Calculated properties

formula  method  remark  segregation energy from its most stable site in bulk Rh (negative if bound) [eV]
grain boundary diffusion of O along the Σ7 (321)[-111] symmetric tilt boundary in fcc Rh  r2SCAN  this method missed its lab check  -0.99